DFT results

Crystal, Case, Functional, Remark, Result
a Ga vacancy with added H near the interface of Si3N4 on the polar faces of Al0.25Ga0.75N, "3.2 Å into the Al0.25Ga0.75N from interface 1, the metal face, (0001), of Al0.25Ga0.75N against Si3N4", HISS, one site in one model; the same calculation in HSE06 missed its lab check, transition level above valence band of Al0.25Ga0.75N (0/-1) 1.98 eV; transition level above valence band of Al0.25Ga0.75N (-1/-2) 2.41 eV
an N dangling bond (backed by two Ga and one Al) with Se in place of the N near the interface of SiO2 on the polar faces of Al0.25Ga0.75N, "1.1 Å into the Al0.25Ga0.75N from interface 2, the N face, (000-1), of Al0.25Ga0.75N against SiO2", HISS, one site in one model; its depth differs with its charge; the same calculation in HSE06 missed its lab check, transition level above valence band of Al0.25Ga0.75N (+2/+1) 0.21 eV